PBE predicts that GaIn5As6 (space group Cm) (shear strain of +4.5% between the [001] and [010] directions) has an E_strained − E_unstrained of 5.150 meV atom⁻¹ and a stress in shear of 1.319 GPa.
PBEsol gives cadmium metaarsenate (space group P-31m) (+1% isotropic strain within the (0001) plane) an E_strained − E_unstrained of 2.588 meV atom⁻¹ and an average in-plane stress (σ_xx + σ_yy)/2 (tensile > 0) of 3.917 GPa.
PET-OMAD-S (machine-learned potential) predicts that Zr5HfN6 (space group C2/m) (+1% isotropic strain within the (100) plane) has an E_strained − E_unstrained of 3.246 meV atom⁻¹ and an average in-plane stress (σ_xx + σ_yy)/2 (tensile > 0) of 4.349 GPa.
PBE predicts that PbTiO3 (space group Amm2) (+2% biaxial strain in the (001) plane) has an E_strained − E_unstrained of 8.989 meV atom⁻¹ and an average in-plane stress (σ_xx + σ_yy)/2 (tensile > 0) of 5.365 GPa.
MACE-MPA-0 (machine-learned potential) gives TiNb2HfC4 (space group C2/m) (+2.4% biaxial (001) strain at constant perpendicular cell length) an E_strained − E_unstrained of 27.65 meV atom⁻¹ and an average in-plane stress (σ_xx + σ_yy)/2 (tensile > 0) of 15.32 GPa.
PET-OMat-S (machine-learned potential) predicts that sodium tetrafluoroaurate(III) (space group I4/mcm) (+2% isotropic strain within the (110) plane) has an E_strained − E_unstrained of 2.438 meV atom⁻¹ and an average in-plane stress (σ_xx + σ_yy)/2 (tensile > 0) of 1.249 GPa.
PBEsol+D3(BJ) predicts that AgSrSF (space group P4/nmm) (-3.6% strain along [001], no Poisson relaxation) has an E_strained − E_unstrained of 7.007 meV atom⁻¹ and a uniaxial stress (tension positive) of -3.667 GPa.
PET-OMat-S (machine-learned potential) gives ScTlSe2 (space group R-3m) (-1.2% uniaxial strain along [0001]) an E_strained − E_unstrained of 0.787 meV atom⁻¹ and a uniaxial stress (tension positive) of -0.772 GPa.
PBEsol predicts that a free-standing 2D crystal of B2PN (biaxial in-plane strain ε = -1.5%) has an E_strained − E_unstrained of 12.99 meV atom⁻¹ and an avg. in-plane σ_2D (tension > 0) of -3.985 N/m.
EDIP (force field) predicts that 3C-carborundum (-3% biaxial (001) strain at constant perpendicular cell length) has an E_strained − E_unstrained of 32.26 meV atom⁻¹ and an average in-plane stress (σ_xx + σ_yy)/2 (tensile > 0) of -17.39 GPa.
SevenNet-l3i5+D3(BJ) (machine-learned potential) predicts that Na3LiCl3I (space group R3m) (-1% biaxial strain in the (0001) plane) has an E_strained − E_unstrained of 0.676 meV atom⁻¹ and an average in-plane stress (σ_xx + σ_yy)/2 (tensile > 0) of -0.484 GPa.
rev-vdW-DF2 gives Ge2BiSbSe5 (space group R3m) (+1% biaxial (0001) strain at constant perpendicular cell length) an E_strained − E_unstrained of 1.294 meV atom⁻¹ and an average in-plane stress (σ_xx + σ_yy)/2 (tensile > 0) of 1.000 GPa.
PBE predicts that HfZrO4 (space group P-4m2) (+1% biaxial strain in the (001) plane) has an E_strained − E_unstrained of 3.881 meV atom⁻¹ and an average in-plane stress (σ_xx + σ_yy)/2 (tensile > 0) of 5.425 GPa.
SevenNet-l3i5 (machine-learned potential) gives TiW2HfO8 (space group Cmmm) (under uniaxial strain of +0.5% in the [001] direction) (remark: doubtful: it relaxed to a cell whose proportions differ from the given one's by over 8%) an E_strained − E_unstrained of 0.215 meV atom⁻¹ and a uniaxial stress (tension positive) of 1.147 GPa.
GFN1-xTB (tight binding) gives SnSiGe2 (space group C2/m) (-1% isotropic strain within the (001) plane) an E_strained − E_unstrained of 1.768 meV atom⁻¹ and an average in-plane stress (σ_xx + σ_yy)/2 (tensile > 0) of -1.123 GPa.
GFN1-xTB (tight binding) gives MoW3Se8 (space group P-6m2) (under uniaxial strain of -0.75% in the [1-100] direction) an E_strained − E_unstrained of 0.561 meV atom⁻¹ and a uniaxial stress (tension positive) of -1.277 GPa.